DFT results

polar Pca2_1 Hf0.5Zr0.5O2(001) slab between the Ti faces of two TiN(111) electrodes shorted together, 8 cation planes thick, ordered alloy, rock-salt TiN strained to fit the film, abrupt single-domain model, polarization counted from cubic fluorite, with V in place of all the outermost cations and 1/2 O added for each outermost cation at its top interface, polarized away from the top interface; spin-polarized r2SCAN+rVV10 on geometries relaxed without spin (remark: the same calculation in HSE06 missed its lab check; some inner layers became distorted; sensitive to spin); Φ_n (P pointing away from the interface): 2.65 eV; electron SBH at the interface on the head side of the polarization vector: 0.51 eV; Φ_p (P pointing away from the interface): 1.96 eV; hole Schottky barrier height with polarization pointing toward the interface: 4.10 eV